Calculated properties

Pb at the Σ5 symmetric tilt grain boundary with [001] tilt axis and (210) GB plane in bcc Mo, 1 solute atom per 0.89 nm² by r2SCAN meta-GGA (remark: not checked against measurements) -> free-surface segregation energy from a substitutional site in bulk Mo (negative if bound) (solute at its most stable site on either fracture surface) -4.25 eV
Cr at the Mo(110)/TiN(111) coincidence interface with Ti-terminated TiN, one solute per 0.98 nm² of interface, lattice-matched at 14:13 surface cells with a 0.8° twist, mismatch strain of 0.2% and -2.7% taken up by TiN by r2SCAN meta-GGA (remark: not checked against measurements; an idealized interface, with no sites tried inside the TiN) -> free-surface segregation energy from a substitutional site in bulk Mo (negative if bound) (solute on the TiN fracture surface) 0.00 eV